* mullite-type Fe₄Bi₂O₉: r²SCAN+U E(lowest collinear) − E(noncollinear) 5.7 meV per magnetic atom, stabilisation energy of non-collinear magnetic order at fixed crystal structure 6.6 meV per magnetic atom, noncoplanar stabilization energy relative to the most stable coplanar or collinear spin configuration 0.0 meV per magnetic atom, energy gain of the lowest magnetic state found (collinear or noncollinear) over the trial's own order 5.7 meV per magnetic atom, m_net per magnetic atom (spins free to rotate) 0.00 μ_B, μ₀M (noncollinearity allowed) 0.00 T